Simulation summary

crystal  space group  measured  functional  G [GPa]  elastic modulus [GPa]
enargite Cu3AsS4  -  Cu3AsS4 (phase not stated): shear modulus 47.5 GPa (298 K, ultrasound), Young's modulus 132 GPa (298 K)  r2SCAN  37  96
LiCuAsP3  P21  -  r2SCAN+rVV10  37  95
LiBe2AlSe4  I-4  -  r2SCAN  35  89
Rb2ZrTe3  P21/c  -  r2SCAN  5  14
Mg2Cu3Si  P63/mmc  -  r2SCAN  73  180
Na2SnGeS3  Cm  -  r2SCAN  17  42
ordered MgHf0.5Zr1.5N3  C2  -  r2SCAN  158  383
Cu3ScSe3  R-3  -  r2SCAN+rVV10  34  89